DFT results

aminated monoclinic HfO2(001), with 3.8 bridging NH2 and 3.8 bridging OH per nm², RuO4 adsorbed, 1.06 nm² cell, gas at 10 Pa
functional: transition-state theory on r²SCAN+rVV10
remark: not checked against measurements; includes a rearrangement of the surface; the slab has a lower form
log10 of the fractional coverage of physisorbed or chemisorbed intact molecules in equilibrium with the gas at 250 °C, not counting reactions: -4.9